Computed values

Calculations on monolayer PbGeS<sub>2</sub> in the SnS structure, Ge and S on top, Pb and S at the bottom (with the ferroelectric distortion removed, cell fully relaxed) with r2SCAN (remark: not checked against measurements) yield an energy referenced to the polar state of 190.52 meV per 4-atom cell.
Calculations on a Janus monolayer of SnS-type Sn<sub>2</sub>SeTe with the SnSe half above and the SnTe half below (second-lowest form kept from a search in a 2×2 cell, on the polar form's lattice, space group Cm) with r2SCAN+rVV10 (remark: not checked against measurements; only roughly relaxed, and may have returned to the polar or another known form) yield an energy referenced to the polar state of 31.00 meV per 4-atom cell, an absolute potential difference between the vacua on its two sides of 0.01 V and a geometric thickness (between the outermost planes of atomic centers) of 2.89 Å.
Calculations on a one-monolayer-thick SnS nanosheet adopting the SnS structure type (at +2% strain along the armchair axis with the other axis held, in a form that is relaxed from a start with the two planes slid opposite ways, and the metals close together between the chalcogens, on the polar form's lattice) with LDA (remark: not checked against measurements) yield an energy referenced to the polar state of 422.87 meV per 4-atom cell.
Calculations on a SnS-type PbGeSSe monolayer with Ge and Se on top and Pb and S on the bottom (2×2 supercell search minimum, cell fixed to the polar form, space group P1) with r2SCAN+rVV10 (remark: not checked against measurements; only roughly relaxed, and may have returned to the polar or another known form) yield an energy referenced to the polar state of 5.00 meV per 4-atom cell, an absolute potential difference between the vacua on its two sides of 1.28 V and a geometric thickness (between the outermost planes of atomic centers) of 2.74 Å.
With r2SCAN+rVV10, we obtain for monolayer SnGeSe<sub>2</sub> in the SnS structure, Ge and Se on top, Sn and Se at the bottom (without the polar distortion, lattice held at that of the polar form) (remark: not checked against measurements) an energy referenced to the polar state of 332.49 meV per 4-atom cell.
With LDA, we obtain for 1L-SiSe in the SnS-type phase (with the polar displacement turned along the zigzag axis, on the polar form's lattice) (remark: not checked against measurements; the gap closes away from the polar form, so it's sensitive to the k-mesh; the gap closes, so it's sensitive to the k-mesh) an energy referenced to the polar state of 43.84 meV per 4-atom cell.
With r2SCAN+rVV10, we obtain for monolayer SnSiTe<sub>2</sub> in the SnS structure, Si and Te on top, Sn and Te at the bottom (without the polar distortion, lattice held at that of the polar form) (remark: not checked against measurements) an energy referenced to the polar state of 240.86 meV per 4-atom cell.
With r2SCAN, we obtain for a SnS-type SnGeSSe monolayer with Ge and S on top and Sn and Se on the bottom (in a form that is relaxed from a start with the two planes slid opposite ways, and the metals close together between the chalcogens, on the polar form's lattice) (remark: not checked against measurements) an energy referenced to the polar state of 18.98 meV per 4-atom cell.
With r2SCAN, we obtain for monolayer PbSnSe<sub>2</sub> in the SnS structure, Sn and Se on top, Pb and Se at the bottom (with the ferroelectric distortion removed, cell fully relaxed) (remark: not checked against measurements) an energy referenced to the polar state of 23.18 meV per 4-atom cell.
With r2SCAN+rVV10, we obtain for 1L-SiS in the SnS-type phase (with the ferroelectric distortion removed, cell fully relaxed) (remark: not checked against measurements; the gap closes away from the polar form, so it's sensitive to the k-mesh; the gap closes, so it's sensitive to the k-mesh) an energy referenced to the polar state of 538.53 meV per 4-atom cell.